Computed values

- HfTa2C3 (space group Immm), (001) surface, 4.8 Å film: r²SCAN surface energy 4.1 J/m²
- Zr3CN2(10-10) slab (space group P-3m1, trigonal), 8.5 Å thick: GGA-PBE work function 3.6 eV
- PbSnSSe (space group R3m), (11-20) surface, 8.4 Å film: rev-vdW-DF2 electron affinity 3.8 eV
- AuCd-type MoPt(100) slab, 11.2 Å thick: MEAM (force field) surface energy 2.3 J/m²
- GeSiO4 (space group Cmmm), N substituting for O (next to 1 Ge and 2 Si), under +1% of biaxial strain in the (001) plane ({001} on the underlying tetragonal axes), 6.25% N: DFT-LDA net spin moment of the cell 0.999 μB, largest spin moment on one atom 0.531 μB
- zinc-blende CdTe (space group F-43m), (110) surface, 9.3 Å film: GGA-PBE calculated band gap 1.6 eV [experiment: bulk CdTe (zinc blende, F-43m): band gap = 1.5 eV]
- C15b Laves phase CaMgNi4, In dopant on a Mg site, 1 out of 4: GGA-PBEsol density of states within about 0.4 eV of the Fermi level 0.890 states/eV per atom
- ZrSiO4 (space group I-4m2), (100) surface, 5.6 Å film: GGA-PBEsol electron affinity 2.7 eV
- SiSn (space group P1, triclinic), Al dopant on a Si site (site 4 of 4), 1 out of 16: r²SCAN lattice constant a 4.197 Å, lattice constant b 7.369 Å, lattice constant c 7.412 Å, mean distance from the doped site to its 4 nearest neighbours 2.622 Å, change in volume per atom 0.261 %
- PdCu2O4 (space group C2/c, monoclinic), neutral vacancy on the O sublattice (site 1 of 2), 28 atoms per supercell: GGA-PBEsol mean outward shift of the defect site's first shell of neighbours -0.023 Å, largest shift of a host atom 0.335 Å
- YLaSiGeO7 (space group P1, triclinic): MACE-MPA-0 (machine-learned potential) energy of formation -3.1 eV per atom
- V2CoNiSi8 (space group C2/m, monoclinic): GGA-PBE mean distance from V to its 8 nearest neighbours 2.557 Å
- Hf3S4Se2, Br dopant on a S site (site 1 of 2) in a sheet, dopant: Br, 25%: GGA-PBE (remark: doubtful) work function 4.4 eV
- orthorhombic GeS: MACE-MPA-0 (machine-learned potential) (remark: doubtful: it includes the strain energy of another functional's geometry) energy of formation -0.3 eV per atom [experiment: formation enthalpy = -69 kJ/mol, or -0.358 eV/atom (298 K)]
- Nb2W2Mo(100) slab (space group C2/m, monoclinic), 12.9 Å thick: DFT-LDA surface energy 3.1 J/m²
- In4P2AsSb (space group R3m, rhombohedral), neutral vacancy on the P sublattice (site 2 of 2), 32 atoms per supercell: GGA-PBEsol (remark: doubtful: the moment doesn't fit the electron count, so bands are partly filled on this k-mesh) net spin moment of the cell 0.556 μB, largest spin moment on one atom 0.064 μB